HfSnS2 (space group R-3m) was studied in rev-vdW-DF2 (remark: without LO-TO splitting), where its top optical phonon equals 341 cm-1.